| Formula | Symmetry | System | Method | Result |
|---|---|---|---|---|
| Cd1 In4 Sb4 Se1 | R3m | temperature: 300, mass of: Cd, mass: 300.0 | Boltzmann equation in r2SCAN, with Cd's mass set to 300 | r²SCAN BTE mode-averaged phonon linewidth normalized by frequency at room temperature with mass substitution on one element 1.28 %; off-diagonal share of the phonon thermal conductivity at room temperature from r2SCAN Boltzmann transport with one atomic species assigned a different mass 1.62 %; four-phonon contribution to the total scattering rate of heat-carrying phonons at room temperature with one element's mass modified (BTE, r2SCAN) 21.8 %; phonon mean free path at 50% cumulative lattice thermal conductivity at room temperature (BTE, r2SCAN, one element's mass changed) 66.0 nm |
| Ba1 O6 W2 | Cmcm | temperature: 300, mass of: Ba, mass: 1.0 | Boltzmann equation in r2SCAN, with Ba's mass set to 1 | r²SCAN BTE mode-averaged phonon linewidth normalized by frequency at room temperature with mass substitution on one element 0.94 %; off-diagonal share of the phonon thermal conductivity at room temperature from r2SCAN Boltzmann transport with one atomic species assigned a different mass 1.22 %; four-phonon contribution to the total scattering rate of heat-carrying phonons at room temperature with one element's mass modified (BTE, r2SCAN) 3.6 %; phonon mean free path at 50% cumulative lattice thermal conductivity at room temperature (BTE, r2SCAN, one element's mass changed) 54.2 nm |
| Ca3Ga2Hf2SiO12 | I41/acd | temperature: 300, mass of: Hf, mass: 118.7 | Boltzmann equation in r2SCAN, with Hf's mass set to 118.7 | r²SCAN BTE mode-averaged phonon linewidth normalized by frequency at room temperature with mass substitution on one element 1.50 %; off-diagonal share of the phonon thermal conductivity at room temperature from r2SCAN Boltzmann transport with one atomic species assigned a different mass 15.66 %; four-phonon contribution to the total scattering rate of heat-carrying phonons at room temperature with one element's mass modified (BTE, r2SCAN) 5.1 %; phonon mean free path at 50% cumulative lattice thermal conductivity at room temperature (BTE, r2SCAN, one element's mass changed) 45.8 nm |
| Ba3Lu4O9 | R3 | temperature: 300, mass of: Ba, mass: 4.0 | Boltzmann equation in r2SCAN, with Ba's mass set to 4 | r²SCAN BTE mode-averaged phonon linewidth normalized by frequency at room temperature with mass substitution on one element 15.55 % |